1. LiTaO3 (Cmcm): PBEsol total energy with respect to the R3c structure 190.7 meV per atom